Calculated properties

With HISS, we obtain for MoW3 in P4/mmm a density of states within about 0.2 eV of the Fermi level of 0.329 states/eV per atom and a mean Fermi velocity of 5.861 10⁵ m/s.
Calculations on Ti2Li in I4/mmm (on the lattice of Ti2Ag) with HISS yield a density of states within about 0.2 eV of the Fermi level of 0.408 states/eV per atom and a mean Fermi velocity of 4.831 10⁵ m/s.
Calculations on MgScSe2 in R-3m, no. 166 with DFT-LDA yield a density of states within about 0.2 eV of the Fermi level of 0.507 states/eV per atom and a mean Fermi velocity of 3.972 10⁵ m/s.
With r2SCAN meta-GGA, we obtain for IrIn6 in P4/mmm, no. 123 (remark: doubtful) a density of states within about 0.2 eV of the Fermi level of 0.469 states/eV per atom.
Calculations on ZrAl3-type Pd3In in I4/mmm (+1% uniaxial strain along [001]) with MGGAC yield a density of states within about 0.2 eV of the Fermi level of 0.287 states/eV per atom.
Calculations on WNi4 in I4/m with GGA-PBEsol yield a density of states within about 0.2 eV of the Fermi level of 0.928 states/eV per atom, a Drude plasma energy (mean over directions) of 3.233 eV, a Drude plasma energy (in the basal plane) of 2.862 eV, a Drude plasma energy (along c) of 3.868 eV, a resistivity times mean free path, ρλ (mean over directions) of 11.85 10⁻¹⁶ Ω m² and a resistivity times mean free path, ρλ (in the basal plane) of 14.39 10⁻¹⁶ Ω m².
With r2SCAN meta-GGA, we obtain for In2N in P6_3mc, no. 186 (with the lattice vectors of Sc2N) a density of states within about 0.2 eV of the Fermi level of 0.211 states/eV per atom.
Calculations on Hf2ZrVN4 in P4mm, no. 99 with HSE06 hybrid DFT (remark: not the ground state) yield a density of states within about 0.2 eV of the Fermi level of 0.189 states/eV per atom and a spin polarisation near the Fermi level of -0.72 %.
With r²SCAN+SOC, we obtain for Y4SiGeS2 in I-4m2, no. 119 (remark: doubtful: the average over energy may be far from the value at the Fermi level itself, and can even change the other way) a density of states within about 0.2 eV of the Fermi level of 0.156 states/eV per atom.
Calculations on Sr2TiNbO6 in I4/m with DFT-LDA yield a density of states within about 0.2 eV of the Fermi level of 0.206 states/eV per atom.
With HSE06 hybrid DFT, we obtain for Zr2NiP in Amm2, no. 38 a density of states within about 0.2 eV of the Fermi level of 0.507 states/eV per atom and a mean Fermi velocity of 3.949 10⁵ m/s.
With HSE06 hybrid DFT, we obtain for Y2Ir2In in Immm (+3% biaxial strain in the (100) plane, other dimensions held) a density of states within about 0.2 eV of the Fermi level of 0.467 states/eV per atom, an energy relative to the unstrained cell of 28.95 meV/atom and a mean in-plane stress, positive in tension of 6.762 GPa.
With r2SCAN meta-GGA, we obtain for Sc2S in P-3m1, no. 164 (+2.4% uniaxial deformation along [1-100]) a density of states within about 0.2 eV of the Fermi level of 1.006 states/eV per atom, a mean Fermi velocity of 2.417 10⁵ m/s, an energy relative to the unstrained cell of 3.866 meV/atom and a uniaxial stress, positive in tension of 2.514 GPa.
With vdW-DF-cx, we obtain for La3RuZn2 in P4/mmm a density of states within about 0.2 eV of the Fermi level of 1.099 states/eV per atom.
Calculations on NiCuIn in Imma, no. 74 (with the lattice vectors of NiAuIn) with GGA-PBEsol yield a density of states within about 0.2 eV of the Fermi level of 0.450 states/eV per atom, a largest spin moment on one atom of 0.000 μB, a Drude plasma energy (mean over directions) of 3.283 eV and a resistivity times mean free path, ρλ (mean over directions) of 21.03 10⁻¹⁶ Ω m².
With GGA-PBEsol, we obtain for HgSn4SeTe4 in I4mm, no. 107 (with the lattice vectors of PbSn4SeTe4) (remark: doubtful) a density of states within about 0.2 eV of the Fermi level of 0.309 states/eV per atom.